DFT results

Ge, S substitutional adjacent to a Si substitutional, at the measured lattice, charge +1, spin 1/2, about Cs symmetry, nucleus: Ge with 4 Ge at 2.44 to 2.45 Å, 3.92 Å from the atom with the most spin, mean of 2 alike by DFT-HSE06 (remark: the isotropic part lacks core polarization) → ⁷³Ge hyperfine principal value A_1 (ordered by increasing magnitude) -15.8 MHz, ⁷³Ge hyperfine principal value A_2 (ordered by magnitude) -16.4 MHz, largest-magnitude principal value of the ⁷³Ge hyperfine tensor -20.4 MHz
argutite (GeO2), vanadium-on-Ge substitution, charge -1, spin 1, about D2h symmetry, nucleus: Ge with 6 O at 1.84 to 1.92 Å, 3.44 Å from the atom with the most spin, mean of 4 alike by DFT-HSE06 (remark: the isotropic part lacks core polarization) → ⁷³Ge hyperfine principal value A_1 (ordered by increasing magnitude) -3.41 MHz, ⁷³Ge hyperfine principal value A_2 (ordered by magnitude) -3.42 MHz, largest-magnitude principal value of the ⁷³Ge hyperfine tensor -3.89 MHz
AlN, Ge-on-Al substitution adjacent to a Zr-on-Al substitution, charge -1, spin 1/2, about Cs symmetry, nucleus: Ge with 3 N at 1.98 to 2.00 Å and 1 Zr at 2.60 Å, part of the defect, 2.6 Å from the atom with the most spin by DFT-HSE06 (remark: the isotropic part lacks core polarization) → ⁷³Ge hyperfine principal value A_1 (ordered by increasing magnitude) 60.3 MHz, ⁷³Ge hyperfine principal value A_2 (ordered by magnitude) 70.0 MHz, largest-magnitude principal value of the ⁷³Ge hyperfine tensor 74.2 MHz
zinc-blende Si0.5Ge0.5, Se-on-Si substitution, an ordered alloy, charge +1, spin 1/2, about Td symmetry, nucleus: Ge with 3 Si at 2.38 to 2.39 Å and 1 Se at 2.60 Å, with the most spin, mean of 4 alike by DFT-HSE06 (remark: the isotropic part lacks core polarization) → ⁷³Ge hyperfine principal value A_1 (ordered by increasing magnitude) -7.48 MHz, ⁷³Ge hyperfine principal value A_2 (ordered by magnitude) -7.48 MHz, largest-magnitude principal value of the ⁷³Ge hyperfine tensor -26.4 MHz